Formula & Case & Functional & Remark & Core-level Hf 4f7/2 binding-energy shift (relative to the substrate's own line) [eV] \\
\hline
clean ($\bar{1}$11) face of HfO$_{2}$ in the monoclinic phase & surface Hf atom (bonded to 6 O, and to O of the adsorbate; 1.1 Å below the adsorbate-free surface's top heavy atom) beside intact adsorbed N2O, surface concentration Γ = 0.76 nm⁻² & HSE06 ΔSCF on r²SCAN+rVV10 geometries & its lab check passed, but had no case like this; less sure for a transition metal in a compound & 0.33 \\